Simulation summary

| crystal | symmetry | system | theory | result |
|---|---|---|---|---|
| KSrCO3F | P-6m2 | (11-20) slab, 13.1 Å slab | r2SCAN+D3(BJ)-ATM | surface energy 0.6 J/m² |
| BiSbSe2Te | - | I-for-Te substitution (ITe) in a sheet, 25% I-doped | r²SCAN | work function 4.5 eV |